cubic RbNa₂As [Fm3̄m, no. 225] was studied in r2SCAN, where its conduction-band effective mass equals 0.12 m₀.
Within HSE06+D3, monoclinic Sb₄Se₃Te₃ [Cm, no. 8] is found to have a cell volume per atom of 29.7 Å³/atom.